CaPdGa in P21/c was studied in MS0 (remark: doubtful: it includes the strain energy of another functional's geometry), where its energy of formation equals -0.77 eV/atom.
CoNiAl2 in I4/mmm was studied in GGA-PBEsol, where its energy of formation equals -0.63 eV/atom.
VZrPtS6 in P3m1, No. 156 was studied in PET-OMat-S (machine-learned potential) (remark: doubtful: it includes the strain energy of another functional's geometry), where its energy of formation equals -0.86 eV/atom.
Within r²SCAN, InSbSe3 in Cc (remark: doubtful: it includes the strain energy of another functional's geometry) is found to have an energy of formation of -0.40 eV/atom.
Within GGA-PBEsol, MoAg in Pmma, No. 51 is found to have an energy of formation of 0.48 eV/atom.
Within RPA@PBEsol, Rh2CoSn in I4/mmm, No. 139 (remark: doubtful: it includes the strain energy of another functional's geometry) is found to have an energy of formation of -0.29 eV/atom.
Cs5AuO2Se in P4/mmm, No. 123 was studied in r²SCAN, where its energy of formation equals -1.20 eV/atom.
Within r2SCAN+SOC, Sc8AsP3Sb4 in I4/mmm, No. 139 is found to have an energy of formation of -1.30 eV/atom.
Within DFT-LDA, KSe3 in C2, No. 5 (remark: doubtful: it includes the strain energy of another functional's geometry) is found to have an energy of formation of -0.43 eV/atom.
W2GaC in P63/mmc was studied in SCAN (remark: doubtful: it includes the strain energy of another functional's geometry), where its energy of formation equals 0.17 eV/atom.
Within HSE, MnCoZn4 in Immm, No. 71 is found to have an energy of formation of -0.06 eV/atom.
Pb2P3O10 in Cm, No. 8 was studied in BEEF-vdW (remark: doubtful: it includes the strain energy of another functional's geometry), where its energy of formation equals -1.92 eV/atom.
Ru2Ni9As in P4/mmm, No. 123 was studied in PET-OMat-S (machine-learned potential), where its energy of formation equals 0.06 eV/atom.
Ca4N2HBr in R-3m, No. 166 was studied in DFT-LDA, where its energy of formation equals -1.43 eV/atom.
Sn3Hg3S2Te4 in Pm was studied in r²SCAN (remark: doubtful: it includes the strain energy of another functional's geometry), where its energy of formation equals -0.20 eV/atom.
Na3LuCl6 in R-3, No. 148 was studied in GGA-PBEsol, where its energy of formation equals -2.03 eV/atom.